Task: estimate the HSE06 + transition-state theory with r2SCAN prefactors result for H at an interstitial site in amorphous In-Hf oxide (In:Hf = 5:1 at. ratio) (155-atom sample no. 6) (remark: a learned potential made the glass; the activation energy is too high, to judge by measurements on In-Ga-Zn oxides).
Answer: E<sub>a</sub>(D) of the defect (q = +1, 100–400 °C) 1.65 eV and base-10 logarithm of the diffusivity prefactor D<sub>0</sub> in cm²/s in the +1 charge state, 100–400 °C 0.2